DFT results

* iron(II) iodide (P-3m1, #164): r²SCAN+rVV10 (remark: not the ground state) magnetic moment per atom 1.33 μB/atom
* In3 P1 Sb2 (P3m1, #156), neutral Sb vacancy (V_Sb) (site 1 of 2), 24-atom cell: PBEsol average DOS within approximately ±0.4 eV of the Fermi level 0.190 states/eV per atom